First-principles data

According to PET-OMat-S (machine-learned potential), rhombohedral ordered MgSe0.75Te0.25 in R3m has an elastic constant C44 of 12.06 GPa, a Poisson's ratio (Hill average) of 0.341, a longitudinal speed of sound in a polycrystal of 4.241 km/s, a transverse speed of sound in a polycrystal of 2.082 km/s and an elastic Debye temperature of 227.3 K. At the DFT-PBEsol level, InAl2NP2 in P3m1 shows an elastic constant C44 of 37.11 GPa, a Poisson's ratio (Hill average) of 0.299, a Vickers hardness (empirical estimate) of 6.747 GPa, a longitudinal speed of sound in a polycrystal of 6.529 km/s, a transverse speed of sound in a polycrystal of 3.499 km/s and an elastic Debye temperature of 439.4 K. At the SG4 level, cubic Pd2P in Fm-3m shows an elastic constant C44 of 45.11 GPa, a Drude plasma energy (mean over directions) of 6.603 eV, a resistivity times mean free path, ρλ (mean over directions) of 7.120 10⁻¹⁶ Ω m², a Poisson's ratio (Hill average) of 0.394, a longitudinal speed of sound in a polycrystal of 5.189 km/s and a transverse speed of sound in a polycrystal of 2.171 km/s. According to DFT (r2SCAN), rhombohedral ordered LaP0.5As0.5 in R-3m has an elastic constant C44 of 56.76 GPa, a Poisson's ratio (Hill average) of 0.240, a longitudinal speed of sound in a polycrystal of 4.916 km/s, a transverse speed of sound in a polycrystal of 2.876 km/s and an elastic Debye temperature of 309.7 K. According to PET-OMAD-S (machine-learned potential), tetragonal CuZn2AlS4 in I-42m has an elastic constant C44 of 47.36 GPa, a Poisson's ratio (Hill average) of 0.316, a longitudinal speed of sound in a polycrystal of 5.687 km/s, a transverse speed of sound in a polycrystal of 2.948 km/s and an elastic Debye temperature of 370.5 K. According to DFT-PBEsol, In2GaAlSb4 in P-4m2 has an elastic constant C44 of 30.39 GPa, a Poisson's ratio (Hill average) of 0.282, a Vickers hardness (empirical estimate) of 3.552 GPa, a longitudinal speed of sound in a polycrystal of 3.807 km/s, a transverse speed of sound in a polycrystal of 2.098 km/s and an elastic Debye temperature of 220.2 K. At the PET-OMat-S (machine-learned potential) level, tetragonal Mg3Au4Al in P4/mmm shows an elastic constant C44 of 42.78 GPa, a Poisson's ratio (Hill average) of 0.351, a longitudinal speed of sound in a polycrystal of 3.448 km/s, a transverse speed of sound in a polycrystal of 1.650 km/s and an elastic Debye temperature of 212.2 K. According to PET-OMat-S (machine-learned potential), tetragonal LaRhAu2 in I4/mmm has an elastic constant C44 of 47.63 GPa and a Poisson's ratio (Hill average) of 0.360.